First-principles data

1. Cs2SeS4 [C2/m]: r2SCAN+rVV10 shifted to the HSE06 gap theoretical optical absorption onset relative to E_g 0.16 eV, photon energy at which the direct absorption coefficient reaches 10 μm⁻¹ 2.55 eV, 589 nm absorption coefficient due to k-conserving transitions 0.00 per μm, ideal solar cell efficiency for a 0.5 μm thick absorber with direct absorption only 14.3 %
2. La3IrC4 [C2/m]: DFT (r2SCAN) formation energy per atom -0.44 eV per atom